Simulation summary

[r²SCAN+rVV10] CH₂ on clean Co(0001), coverage 1.19 per nm², intact: minimum C-Co distance between adsorbate C and surface Co = 1.95 angstrom, minimum H-Co distance between adsorbate H and surface Co = 1.76 angstrom, largest-magnitude change in C-H bond length on adsorption (signed) = 0.077 angstrom
[rev-vdW-DF2] cyclo[C(CH2CH3)CH2CH2CH2CH] adsorbed on Al/Co-terminated CoAl(110): nearest surface Co distance from adsorbate C = 2.07 angstrom, nearest surface Al distance from adsorbate C = 2.38 angstrom, nearest surface Co distance from adsorbate H = 1.75 angstrom, longest intra-adsorbate C-C bond length = 1.56 angstrom, C–H bond length in the adsorbate = 1.17 angstrom